Ru (space group P63/mmc), F-H pair (F off-centre on a vacant Ru site and interstitial H), 96-site supercell, 2.23 Å apart, sharing no host neighbours, F beside 3 Ru, H beside 5 Ru
functional: r²SCAN
remark: not checked against measurements; may include binding to the vacancy beside F; the interaction reaches far, so further shells and periodic images may matter
binding energy of the complex (positive if association is favoured): 0.480 eV